Calculated properties

Calculations on Y3Ir2Au [P4/mmm] with MACE-MPA-0 (machine-learned potential) yield a c44 of 43.50 GPa, a polycrystalline Poisson's ratio ν (Hill average) of 0.351, a longitudinal wave speed cL in a polycrystal of 3.766 km/s, a speed of sound (shear waves, polycrystal) of 1.805 km/s and a Debye temperature ΘD from the average sound velocity of 217.6 K.